Computed values

r²SCAN+rVV10+SOC gives LaYPo2 (P4/mmm, #123) (remark: doubtful: the cell and its end members may not have kept one structure) a LaPo–YPo mixing energy (Fm-3m endmembers as reference) of 27.98 meV atom⁻¹.